Calculated properties

LDA gives I replacing Se (I_Se) in K4SeTe (No. 166) (25% I) a calculated maximum bandgap in the neighbourhood of the Fermi energy of 1.671 eV and a calculated electronic gap between occupied and empty levels of 0.000 eV.

LDA predicts that a two-dimensional crystal of Mo2TeS3 has a conduction band minimum below the vacuum level of 4.19 eV.

PBEsol predicts that the (0001) Zr3C2 surface (No. 167) (10.7 Å film) has an E_surf of 1.18 J/m².

PBEsol gives the (11-20) surface of GaAlPSb (R3m) (6.3 Å film) an E_surf of 0.64 J/m².

PBEsol gives YScN2 (No. 12) an atomic volume of 12.8 A^3/atom.

HSE06@PBE predicts that the (11-20) wurtzite ZnTe surface (No. 186) (8.5 Å film) has a conduction band minimum below the vacuum level of 2.77 eV. Experimentally, ZnTe (F-43m) has an electron affinity of 3.5 eV (300 K).

PBEsol gives Ni2Cu3 (R-3m) an average DOS within approximately ±0.4 eV of the Fermi level of 0.864 states/eV per atom and a spin polarization around the Fermi energy of -14.39 %.

EAM (force field) gives FePtNi (No. 44) an isotropic shear modulus μ (Hill approximation) of 48.58 GPa, a Young's modulus (Voigt–Reuss–Hill average) of 134.4 GPa, a ν (Hill average) of 0.384, a polycrystalline longitudinal sound velocity of 4.232 km/s, a transverse sound velocity vt of the polycrystalline aggregate of 1.839 km/s and an elastic Debye temperature θD of 270.6 K.

PBE+D3(BJ) gives a neutral Ti interstitial in HfTiSSe3 (P3m1) (24-atom cell) an average DOS within approximately ±0.4 eV of the Fermi level of 0.425 states/eV per atom.

optB88-vdW gives Zn2Cd2S3Se (No. 8) an electron effective mass m* of 0.11 m₀.

PBEsol gives Pt3S2Se4 (No. 12) (remark: without LO-TO splitting) a highest Γ-point phonon frequency of 313 cm-1.

PBE predicts that Mn replacing Ru (Mn_Ru) in RuAl2 (No. 139) (1 in 9) has a lattice parameter along the a axis of 3.143 Å, a unit-cell edge length c of 8.461 Å, an average of the 14 shortest interatomic distances from the doping site of 2.770 Å and a relative variation of the volume per atom of -0.650 %.

GFN1-xTB (tight binding) predicts that Si4Ge3C (No. 215) has an average DOS within approximately ±0.4 eV of the Fermi level of 0.169 states/eV per atom, a maximum zone-centre phonon frequency ω_max of the modelled cell of 428.7 cm-1 and an excess enthalpy over a mechanical mixture of F-43m SiC and F-43m SiGe of 138.4 meV per atom.

LAK gives the (110) CdTe surface (4.7 Å film) a calculated smallest valence-to-conduction band gap at the same k-point of 2.245 eV. In experiments on bulk CdTe (zincblende, F-43m), the band gap is 1.43 eV (298 K).

MACE-MPA-0 (machine-learned potential) gives NiSb2 (No. 58) a formation enthalpy of -0.21 eV/atom. When NiSb2 (Pnnm) is measured, the formation enthalpy is -74.1 kJ/mol (ε).

MACE-MPA-0 (machine-learned potential) gives CaMg3F8 (No. 221) (remark: doubtful: the cell and its end members may not have kept one structure) an excess enthalpy over a mechanical mixture of Fm-3m CaF2 and Fm-3m MgF2 of 42.69 meV per atom.

PBEsol predicts that the (010) MoGeSi surface (No. 43) (4.4 Å film) has a calculated VBM–CBM gap of 0.00 eV.

PBE gives NiFe (No. 12) a lattice parameter along the a axis of 9.357 Å, a cell length b of 2.509 Å, a unit-cell edge length c of 4.378 Å, a density of 8.373 g/cm^3, a mean NN distance of 2.502 Å and an angle β between the conventional lattice vectors a and c of 117.8 °. Experiment gives NiFe (tetrataenite, P4/mmm) a density of 8.275 g/cm³ (calculated from cell).

PBE gives the (001) C54 TiSi2 surface (No. 70) (10.6 Å film) (remark: doubtful: it includes the strain energy of another functional's geometry) an E_surf of 1.85 J/m².

PBE gives S replacing P (S_P) (site 2 of 4) in GaAl4P4As (No. 8) (1 in 12) a lattice parameter along the a axis of 13.01 Å, a cell length b of 3.934 Å, a unit-cell edge length c of 9.581 Å, an average of the 4 shortest interatomic distances from the doping site of 2.449 Å and a relative variation of the volume per atom of -0.522 %.

Stillinger-Weber (force field) gives CdHgSTe (P3m1) an atomic volume of 29.0 A^3/atom.

HSE03 gives the (110) RbKBrI surface (No. 123) (3.5 Å film) an ionization energy of 6.20 eV.

PBE predicts that a neutral N monovacancy (V_N) (next to 3 Mo and 3 Ti) in TiMo3N4 (No. 187) (32-atom cell) has a mean outward displacement of first-shell atoms from the defect site of 0.059 Å and a greatest distance moved by any host atom of 0.069 Å.

PBE gives the (100) InGa4As5 surface (No. 44) (4.1 Å film) a mean NN distance of 2.462 Å, a height difference between the highest and lowest nuclei in the film of 2.808 Å and a minimum interatomic distance of 2.438 Å.